the oxygen vacancy near the interface between a HfO2/SiO2 stack and Si0.75Ge0.25(001) strained to the silicon lattice (0.9 Å inside the amorphous SiO2 layer, measured from interface 1 with the upper (001) face of Si0.75Ge0.25) was studied in DFT (r2SCAN) (remark: one site in one model; shallow levels aren't counted), where its lowest-energy charge state over the entire Si0.75Ge0.25 bandgap equals 0.00 e.
Within DFT (r2SCAN), a Si dangling bond (backed by three O) with As in place of the Si near the interface of SiO2 on Si0.75Ge0.25(110) strained to Si (within non-crystalline SiO2, 4.3 Å from interface no. 2) (remark: one site in one model; shallow levels aren't counted) is found to have a lowest-energy charge state over the entire Si0.75Ge0.25 bandgap of 0.00 e.